compound; case; functional; remark; result
Q³ α-cristobalite SiO2(101) surface (4.9 SiOH nm⁻²); "band of the Si-O stretch of O bonded to Hf and Si (mixed with the Hf-O stretch of O bonded to Hf and Si; one mode per cell) at the reacting site before the step Hf-O-H* + GaMe3 → Hf-O-GaMe2* + CH4 (earlier: HfCl4 binds at O-H and loses Cl as HCl, then H2O replaces the grafted group's Cl with OH, releasing HCl (three times)), 1.6 nm² supercell"; r²SCAN+rVV10; such values missed their lab check in r2SCAN+rVV10; "harmonic vibrational wavenumber ν̃ 1051 cm⁻¹; harmonic band position after H → D exchange 1046 cm⁻¹"
OH-modified Si(111) with one Si–OH bond at every surface Si atom; "band of the skeletal bend at Mo bonded to Cl and three O (mixed with the torsion of OH bonded to Si; 2 modes per cell) at the reacting site after the step O-H* + MoO2Cl2 → O-MoO2Cl* + HCl, 1.2 nm² supercell"; rev-vdW-DF2; "an idealized termination; the product may have lower forms"; intensity-weighted centroid of the harmonic frequencies 325 cm⁻¹